Calculated properties

We ran r2SCAN meta-GGA on diffusion of the interstitial C along the Σ5 (310)[001] symmetric tilt grain boundary in CsCl-type RuAl (remark: not checked against measurements) and found that its segregation energy from the same defect in bulk RuAl (negative if bound) is -0.81 eV. When diffusion of the Al self-interstitial along the coincidence interface of RuAl(110) with Ta-terminated WC-type TaN(0001) (matched at 6:10 surface cells, rotated by 24.7°, TaN strained by 1.6% and -0.5%) is calculated with DFT (PBEsol) (remark: the same calculation in r2SCAN missed its lab check; an idealized interface; the defect's lowest form includes an antisite, and might come apart), the segregation energy from the same defect in bulk RuAl (negative if bound) is -1.70 eV.